Calculated properties

Ba2SrSc4O9 (space group #166) was studied in r2SCAN (remark: doubtful), where its conduction-band effective mass equals 1.87 m₀.
Within r2SCAN, SrFe2S4 (space group I4/m) (remark: doubtful) is found to have a conduction-band effective mass of 2.29 m₀.
Within PBEsol, La2GaFeO6 (space group #148) (remark: not the ground state; doubtful) is found to have a conduction-band effective mass of 3.15 m₀.
Within TASK, K3RbAg2Bi2 (space group #6) is found to have a conduction-band effective mass of 0.50 m₀.
Within PBEsol, CaInAlTe4 (space group #125) is found to have a conduction-band effective mass of 0.18 m₀.
Within HSE06, ZnHgTeSe (space group #8) is found to have a conduction-band effective mass of 0.06 m₀.
Y4S3O4 (space group #38) was studied in r2SCAN, where its conduction-band effective mass equals 0.37 m₀.
Within PBEsol, FrLuTe2 (space group #194) is found to have a conduction-band effective mass of 0.40 m₀.
Within r2SCAN, As3PSe6 (space group Pm) (remark: doubtful: the gap is so narrow that the bands may be inverted) is found to have a conduction-band effective mass of 0.14 m₀.
Within r²SCAN+rVV10, MgCd2ZnO4 (space group #74) is found to have a conduction-band effective mass of 0.20 m₀.
Ba3NF3 (space group #11) was studied in PBEsol+D3, where its conduction-band effective mass equals 0.61 m₀.
Al2Ga2SiO8 (space group #12) was studied in PBEsol, where its conduction-band effective mass equals 0.38 m₀.
Within PBEsol+D3(BJ)-ATM, K2YScTe4 (space group P2/m) (remark: doubtful) is found to have a conduction-band effective mass of 0.48 m₀.
Pb4ZnS4Se (space group R3m) was studied in TASK, where its conduction-band effective mass equals 1.05 m₀.
Within r2SCAN, AgBSe2 (space group #122) is found to have a conduction-band effective mass of 0.22 m₀.
Within PBEsol, Sc2MgO4 (space group #160) is found to have a conduction-band effective mass of 0.81 m₀.
Within optB86b-vdW, ordered AlP0.6As0.4 (space group #8) (remark: doubtful) is found to have a conduction-band effective mass of 0.32 m₀.
Ca2In2O5 (space group I-42m) was studied in r2SCAN, where its conduction-band effective mass equals 0.33 m₀.
KNa3SiCN4 (space group Cm) was studied in HSE06, where its conduction-band effective mass equals 0.56 m₀.
HgMg3Se3Te (space group #156) was studied in mTASK, where its conduction-band effective mass equals 0.23 m₀.
Within r²SCAN+SOC, CaAl2C2 (space group #164) is found to have a conduction-band effective mass of 0.39 m₀.
KNaPH (space group #156) was studied in HISS, where its conduction-band effective mass equals 0.32 m₀.
Within r2SCAN, Li2SrSnTe3Se (space group #8) is found to have a conduction-band effective mass of 0.35 m₀.
Mg3Cd2ZnSe6 (space group #115) was studied in r2SCAN, where its conduction-band effective mass equals 0.17 m₀.
Within LDA, PbZn4Se5 (space group #44) is found to have a conduction-band effective mass of 0.64 m₀.
Ba3Zn3SbAs2H3 (space group #146) was studied in r2SCAN, where its conduction-band effective mass equals 0.19 m₀.
Zn2GeTe4 (space group #82) was studied in HSEsol, where its conduction-band effective mass equals 0.35 m₀.
Rb2AuAgSe2 (space group #12) was studied in WC, where its conduction-band effective mass equals 0.31 m₀.
Within LDA, Si2STeSe2 (space group #8) (remark: doubtful: it relaxed to a cell whose proportions differ from the given one's by over 8%) is found to have a conduction-band effective mass of 0.50 m₀.
Within rMGGAC, AgH4MoNSe4 (space group #82) is found to have a conduction-band effective mass of 1.49 m₀.
Within vdW-DF-cx, Ba4SbTe2Cl (space group #139) (remark: doubtful) is found to have a conduction-band effective mass of 0.32 m₀.
ordered HfS0.5Se1.5 (space group #6) was studied in r2SCAN, where its conduction-band effective mass equals 0.50 m₀.